DFT results

crystal, symmetry, theory, remark, E_form [eV/atom]
Au2CdSiSe3Te, No. 8, r²SCAN, -, -0.25
Ti5Ru6Al, Immm, vdW-DF3-opt2, -, -0.78
Rh4Zn3As, No. 139, r2SCAN+SOC, -, -0.48
V2AlN, No. 194, r2SCAN+rVV10, -, -0.92
LaYLu2O6, P4/mmm, SCAN, doubtful: it includes the strain energy of another functional's geometry, -3.30
KAu3S2, No. 166, vdW-DF-C09, -, -0.22
La2InO2, No. 139, GGA-PBEsol, -, -2.44
LaAuAl, No. 187, r²SCAN, -, -0.78